formula	space group	theory	shear modulus (VRH average) [GPa]	isotropic Young's modulus in the Voigt–Reuss–Hill (VRH) scheme [GPa]	Poisson's ratio from the Hill-averaged bulk and shear moduli	isotropic aggregate V_P [km s⁻¹]	v_t (polycrystal) [km s⁻¹]	Debye temperature derived from elastic moduli [K]
Fe3Co2Pt4Ni	Pmm2	EAM (force field)	50.65	139.9	0.381	4.196	1.839	266.6